Q: What does DFT (LDA) give for cobalt digermanide (#140)?
A: The density of states within about 0.2 eV of the Fermi level is 0.432 states/eV per atom.

Q: What does SCAN give for Sn4N2TeSe (#187) (remark: doubtful)?
A: The density of states within about 0.2 eV of the Fermi level is 0.380 states/eV per atom.

Q: What does LAK give for Ta5Mo (#65) (at 16 GPa)?
A: The density of states within about 0.2 eV of the Fermi level is 0.979 states/eV per atom.

Task: estimate the PBEsol+SOC result for MnFe (#51).
Answer: density of states within about 0.2 eV of the Fermi level 1.181 states/eV per atom

Task: estimate the MS-B86bl result for AuCu8 (#139).
Answer: density of states within about 0.2 eV of the Fermi level 0.293 states/eV per atom

Q: What does DFT (r2SCAN) give for Ta3TiC2Si2 (#156)?
A: The density of states within about 0.2 eV of the Fermi level is 0.378 states/eV per atom, the shear modulus (Hill average) is 98.51 GPa, the Young's modulus (Hill average) is 256.5 GPa, the elastic constant C11 is 278.4 GPa, the elastic constant C12 is 165.1 GPa and the elastic constant C13 is 179.3 GPa.

Q: What does DFT-PBEsol give for Ta2TiSiC4 (#156)?
A: The density of states within about 0.2 eV of the Fermi level is 0.455 states/eV per atom, the shear modulus (Hill average) is 61.05 GPa, the Young's modulus (Hill average) is 166.2 GPa, the elastic constant C11 is 308.9 GPa, the elastic constant C12 is 136.7 GPa and the elastic constant C13 is 171.5 GPa.

Q: What does hybrid DFT (HSE06) give for uranium dialuminide (#227) (uniaxial strain ∥ [001]: +2%)?
A: The density of states within about 0.2 eV of the Fermi level is 0.327 states/eV per atom, the spin polarisation near the Fermi level is -18.46 % and the largest spin moment on one atom is 2.534 μB.

Q: What does r²SCAN+SOC give for CdFeRh4Al2 (P4/mmm)?
A: The density of states within about 0.2 eV of the Fermi level is 0.187 states/eV per atom, the largest spin moment on one atom is 3.407 μB and the largest orbital moment on one atom, in size is 0.050 μB.

Task: estimate the DFT-PBEsol result for InNi4 (#71) (constrained to the PtNi4 lattice).
Answer: density of states within about 0.2 eV of the Fermi level 1.316 states/eV per atom, spin polarisation near the Fermi level -43.35 % and largest spin moment on one atom 0.309 μB

Q: What does mBEEF give for MgLa2CoCu (#123)?
A: The density of states within about 0.2 eV of the Fermi level is 0.639 states/eV per atom.

Task: estimate the DFT-PBEsol result for YAu4Ga (Cmmm).
Answer: density of states within about 0.2 eV of the Fermi level 0.470 states/eV per atom, shear modulus (Hill average) 32.81 GPa, Young's modulus (Hill average) 90.92 GPa, Poisson's ratio (Hill average) 0.385, longitudinal speed of sound in a polycrystal 3.580 km/s and transverse speed of sound in a polycrystal 1.546 km/s

Q: What does hybrid DFT (HSE06) give for TiNb3W3Al (#146) (uniaxial strain ∥ [11-20]: -0.75%)?
A: The density of states within about 0.2 eV of the Fermi level is 0.388 states/eV per atom, the energy relative to the unstrained cell is 0.842 meV/atom and the uniaxial stress, positive in tension is -2.166 GPa.

Task: estimate the r²SCAN+SOC result for an ultrathin sheet of HfTaS2Se2.
Answer: density of states within about 0.2 eV of the Fermi level 0.347 states/eV per atom

Q: What does DFT-PBEsol give for Mo2AlN (#194) ((11-20)-plane biaxial strain: +1%)?
A: The density of states within about 0.2 eV of the Fermi level is 0.714 states/eV per atom, the energy relative to the unstrained cell is 1.279 meV/atom and the mean in-plane stress, positive in tension is 2.754 GPa.

Q: What does PBEsol+SOC give for URhSn5 (P4/mmm)?
A: The density of states within about 0.2 eV of the Fermi level is 1.159 states/eV per atom, the largest spin moment on one atom is 1.702 μB and the largest orbital moment on one atom, in size is 2.153 μB.